Simulation summary

compound & space group & theory & remark & result \\
\hline
YZnAl & P6_3/mmc & LDA & doubtful: the average over energy may be far from the value at the Fermi level itself, and can even change the other way & mean density of states in a window of roughly ±0.2 eV centred on E_F 0.606 states/eV per atom \\
Mo2ZnC & R-3m & r²SCAN+SOC & - & calculated electronic band gap 0.0 eV \\
Fe7Pt2Co5 & P4/mmm & PBEsol & - & E_form -0.1 eV per atom \\
Zr2WAl & P4/mmm & LDA+SOC & - & calculated electronic band gap 0.0 eV \\